TaB2 in P6/mmm, Si migration by the interstitial mechanism by PBEsol on r2SCAN geometries (remark: not checked against measurements) -> energy cost of the true interstitial over the most stable form, where it replaces a host atom on its site 3.07 eV